compound & space group & system & functional & remark & result \\
\hline
NbAl3 & I4/mmm & Sn migration by the vacancy mechanism, on Al's site, paired with a vacancy of Al & r2SCAN & not checked against measurements & vacancy–solute binding energy, positive for attraction 0.43 eV \\
SiHCl$_2$* on PF$_3$-precovered Ni-terminated δ-Ni$_2$Si(100) (cell axes ordered b < a < c, 2.9 PF$_3$ per nm²) & - & 1.05 nm² cell & rev-vdW-DF2 & this method missed its lab check on clean surfaces; the layer rearranges into a higher form than its reference, and a lower one may exist & formation energy E$_f$ with respect to gaseous HCl, SiH$_4$ and H$_2$ -3.17 eV; adsorption energy difference from the bare surface (positive if weaker) 0.21 eV \\
α-cristobalite SiO2(101) with 4.9 single silanols per nm² & - & band of the bend of OH bonded to Si (mixed with the Si-O stretch of OH bonded to Si; motion of the slab's own bonds; the 2nd highest in wavenumber of 3 such; one mode per cell) at the reacting site before the step Ge-O-H* + Hf(NMe2)4 → Ge-O-Hf(NMe2)3* + HNMe2 (earlier: GeCl4 binds at O-H and loses Cl as HCl, then H2O replaces the grafted group's Cl with OH, releasing HCl (three times)), 1.6 nm² cell & r²SCAN+rVV10 & not checked against measurements & surface-normal component of the infrared intensity per cell 0.0 km/mol \\
PtAl2 & Fm-3m & W migration by the vacancy mechanism, on Al's site, paired with a vacancy of Al & r2SCAN & - & Bader charge on W at the saddle point 0.62 e; m_W at the TS 0.91 μ_B; transition-state relaxation volume -1.9 Å3; shortest W–Pt separation in the transition-state geometry 2.50 Å; shortest W–Al separation in the transition-state geometry 2.75 Å \\
CuAu-type In$_{0.5}$Ga$_{0.5}$As & - & Ag-for-Ga substitution, net spin 0 μB at charge 0 and 1 μB at charge -1 & DD-r²SCAN & the spin is unsure & (−1/0) thermodynamic transition level above the valence band edge 0.17 eV; (−1/0) thermodynamic transition level below the conduction band edge 0.48 eV \\
clean InAs(110) & - & reaction Ga(C2H5)3(g) → Ga(C2H5)2* + C2H5* (dissociative adsorption; Ga(C2H5)2 goes to the As atom and C2H5 to the In atom) at two bonded surface atoms (bare In and bare As), 1.57 nm² cell & rev-vdW-DF2//r²SCAN+rVV10 & r2SCAN+rVV10 missed its lab check on barriers; a higher saddle may lie on the way; a lower path may exist & E$_a$ from the adsorbed state 0.51 eV; relative energy of the transition state (zero = separated reactants) -0.58 eV; reverse reaction barrier 0.54 eV; overall energy barrier (largest rise from any state to a later one) 0.51 eV \\
elementary step HCHO* → CH$_2$* + O* over Mo(110) in the presence of 1.7 adsorbed PhEt molecules per nm² & - & 1.75 nm² cell, PhEt: ethylbenzene & harmonic transition-state theory on rev-vdW-DF2 & this method missed its lab check on clean surfaces' barriers; the search may have missed a lower arrangement of the layer; any barrier to entering the layer is left out & base-10 logarithm of the reaction probability per incident gas molecule at 300 °C, if not blocked by the layer 0.0 \\
β-Si3N4(0001) with 6.0 F and 6.0 NH per nm² & - & Cl atom (bonded to Hf; one of 4 alike) of intact adsorbed HfCl4, coverage 0.67 per nm² & HSE06 ΔSCF on r²SCAN+rVV10 geometries & not checked against measurements & Cl 2p3/2 binding energy shift relative to Cl bonded to Hf in gas-phase HfCl$_4$ -1.44 eV \\